DFT results

crystal, case, method, remark, result
"HfO₂(1̄11) (monoclinic, fluorinated, F coverage 18.3 nm⁻²)", "surface Hf atom (bonded to 3 O and 4 F, and to O of the adsorbate; 2.1 Å below the adsorbate-free surface's top heavy atom) beside intact adsorbed EtOH, coverage 0.76 per nm²", PBEsol ΔSCF on r2SCAN+rVV10 geometries, "its lab check passed, but had no case like this; the surface is metastable, as it has a lower form; a bond of the surface opens; less sure for a transition metal in a compound", EB(Hf 4f7/2) − EB(substrate Hf 4f7/2) 0.94 eV
(101) surface of α-cristobalite SiO₂ with a single-silanol density of 4.9 nm⁻², "Hf atom (in C8H19HfN2; bonded to 2 N and C, and to 2 O of the surface) of the adsorbed product of the step O-Hf(NEt2)3* → O-Hf(NEt2)(NEtCHMe)* + HNEt2 (earlier: Hf(NEt2)4 binds at O-H and loses NEt2 as HNEt2), coverage 0.61 per nm²", r2SCAN ΔSCF on r2SCAN+rVV10 geometries, not checked against measurements; the product may have lower forms; less sure for a transition metal in a compound, core-level Hf 4f7/2 binding-energy shift (relative to Hf bonded to 4 N in gaseous Hf(NEt2)4) 0.68 eV; initial-state part of the Hf 4f7/2 shift (relative to Hf bonded to 4 N in gaseous Hf(NEt2)4) 0.93 eV; final-state (screening) part of the Hf 4f7/2 shift (relative to Hf bonded to 4 N in gaseous Hf(NEt2)4) -0.25 eV